Simulation summary

formula & symmetry & case & method & result \\
\hline
GaAl3P4 & P-43m & Ge on P's site, an ordered alloy & r2SCAN & QTAIM charge of the Ge atom with the defect in the +1 charge state -1.28 e; QTAIM charge of the Ge atom with the defect in the -1 charge state -1.90 e \\
Al$_{8}$SbAs$_{7}$ & No. 216 & $\mathrm{Ge_{Sb}}$ defect, an ordered alloy & r2SCAN & QTAIM charge of the Ge atom with the defect in the 0 charge state -2.14 e; QTAIM charge of the Ge atom with the defect in the -1 charge state -2.41 e \\